First-principles data

| formula | system | theory | ⁶⁹Ga quadrupolar coupling constant CQ [MHz] | net spin within the atom's Voronoi cell [electrons] |
|---|---|---|---|---|
| alpha-gallium(III) nitride | As–Mn defect pair (As_N–Mn_Ga), charge +1, spin 3/2, about Cs symmetry, nucleus: Ga with 4 N at 1.94 to 1.98 Å, 3.29 Å from the atom with the most spin, mean of 2 alike | r2SCAN on HSE06 geometries | 8.90 | 0.012 |